Computed values

Formula & Symmetry & Theory & Result \\
\hline
protactinium americium oxide (Pa$_{2}$Am$_{4}$O$_{11}$) & No. 5 & r2SCAN & sizes of spin moments (with spin-orbit coupling, Am) 5.16 μB; net spin moment (with spin-orbit coupling) 23.32 μB per formula unit \\
barium manganese gallium sulfide (Ba$_{2}$MnGaS$_{5}$) & No. 36 & HSE06 & theoretical least direct gap 0.78 eV \\